1. Hg3Ta4O12 (R3m), (11-20) surface: r2SCAN meta-GGA (remark: perhaps lowered by a distortion) surface energy 0.8 J/m²
2. Dy6SbO12 (R-3): r²SCAN with the gap of HSE06, with independent particles film's extinction coefficient k at 193 nm 0.18, film's refractive index n at 193 nm 2.28
3. HgCdAs2P2 (C222): r²SCAN+rVV10 bulk modulus 49 GPa
4. protactinium copper carbide PaCuC2 (P4/nmm): r2SCAN meta-GGA volume 12 Å³ per atom
5. Sr3Be4Si4B4O21 (P2_1): G0W0@r²SCAN (with r²SCAN's spin-orbit coupling added) computed least direct gap by G0W0 with spin-orbit coupling 9.40 eV, computed excess of the least direct gap over the band gap by G0W0 with spin-orbit coupling 0.27 eV
6. GeSi (P2_1): r2SCAN meta-GGA formation energy 0.0 eV per atom
7. Ca4TlPb3 (Im-3m): r2SCAN meta-GGA volume 30 Å³ per atom
8. Zn2InOF5 (Cmm2): r²SCAN+rVV10 net magnetic moment 0.0 μB per atom
9. CoB (Pnma): r2SCAN meta-GGA formation energy -0.3 eV per atom
10. Sn6SbAs7 (R-3): r2SCAN meta-GGA bulk modulus 72 GPa
11. delafossite copper(I) ferrite, gap: HSE06, wavelength: 589, thickness: 30: r²SCAN+U with independent particles and HSE06's gap, at long wavelengths long-wave refractive index by independent particles 2.58, long-wave birefringence by independent particles 0.110
12. Ge2Po3O10 (P-1): r2SCAN meta-GGA electronic permittivity by r2SCAN 5.20
13. barium cerium nitride BaCeN2 (P6_3/mmc): HSE06 hybrid DFT computed least direct gap 1.45 eV
14. LiBaV2Si4O12 (C2/m): r²SCAN+U density 4.05 g/cm³, energy above competing phases 86 meV/atom
15. nitrogen(III) fluoride (P-3): r²SCAN+rVV10 density 2.20 g/cm³, energy above competing phases 6 meV/atom, cohesive energy 2.43 eV/atom
16. barium tin sulfide Ba3SnS (Pnma): HSEsol volume 41 Å³ per atom
17. potassium indium antimonide KInSb4 (C2): r²SCAN+rVV10 shear modulus 11 GPa, Young's modulus 27 GPa
18. cobalt scandium aluminum oxide CoSc6AlO12 (R-3), temperature: 300: r2SCAN meta-GGA lattice thermal conductivity in its best direction at 300 K by the Boltzmann equation in r2SCAN 19.21 W/(m K), mean lattice thermal conductivity with one isotope of each element at 300 K by the Boltzmann equation in r2SCAN 18.28 W/(m K), share of the heat-carrying phonons' scattering that is by four-phonon collisions at 300 K by the Boltzmann equation in r2SCAN 2.2 %, free path beyond which half of the heat is carried at 300 K by the Boltzmann equation in r2SCAN 64.1 nm, lattice thermal conductivity along a at 300 K by the Boltzmann equation in r2SCAN 19.21 W/(m K), lattice thermal conductivity along b at 300 K by the Boltzmann equation in r2SCAN 19.21 W/(m K)
19. silver copper oxide Ag3CuO4 (C2/c): r²SCAN+U net magnetic moment 0.0 μB per atom
20. platinum indium antimonide Pt3In2Sb (Cmcm): r²SCAN, intrinsic part, bands filled at 300 K spin Hall conductivity in r2SCAN 382 ħ/e S/cm, spin Hall conductivity in r2SCAN with the spin along its own flow 340 ħ/e S/cm
21. Tl4WO5 (I4): r²SCAN+rVV10 shear modulus 23 GPa, Young's modulus 61 GPa
22. Be4Si3P2Se3 (P-4m2), temperature: 300, grain: 20: r2SCAN meta-GGA lattice thermal conductivity along c at 300 K by the Boltzmann equation in r2SCAN 30.53 W/(m K)
23. K10Sn(PO4)4 (P1): HSE06 hybrid DFT computed least direct gap 5.30 eV
24. Cu2Ga2Te3Se (C2): r²SCAN's bands fitted to HSE06's (with spin-orbit coupling) band gap of the bands used, in HSE06 with spin-orbit coupling 1.18 eV